DFT results

With RPBE//rev-vdW-DF2, we obtain for the reaction Ir(cod)(Cp)* → Ir(cod)* + (Cp)* on Ir(111) precovered with 7.4 O per nm² (1.61 nm² cell, cod: 1,5-cyclooctadiene) (remark: any barrier to entering the layer is left out; DFT didn't follow the whole path) a transition-state energy relative to the gas-phase reactant of 2.55 eV.
Calculations on acac ligand detachment from Ru(acac)3* to give Ru(acac)2* + acac* on Ru(10-15) with B preadsorbed at 10.6 × 10¹⁴ atoms/cm² (1.69 nm² cell, acac: acetylacetonate) with optB88-vdW//rev-vdW-DF2 (remark: the same calculation in rev-vdW-DF2 missed its lab check on clean surfaces' barriers; the surface itself rearranges; the search may have missed a lower arrangement of the layer; DFT didn't follow the whole path) yield a transition-state energy relative to the gas-phase reactant of -2.46 eV.